{"formula": "MnPdS2", "sg": "R-3m", "case": "(11-20) face, 7.8 Å film", "xc": "r2SCAN", "surface energy σ [J/m²]": 0.5}
{"formula": "Mg3La4Y", "sg": "P4/mmm", "case": "(110) face, 13.6 Å film", "xc": "HSE06", "remark": "doubtful: it includes the strain energy of another functional's geometry", "surface energy σ [J/m²]": 0.8}
{"formula": "Ga3N2P", "sg": "P31m", "case": "(10-10) surface, 5.1 Å film", "xc": "PBEsol", "surface energy σ [J/m²]": 0.9}
{"formula": "AgAuSn", "sg": "F-43m", "case": "(110) face, 13.6 Å film", "xc": "HSE06", "remark": "doubtful: it includes the strain energy of another functional's geometry", "surface energy σ [J/m²]": 0.7}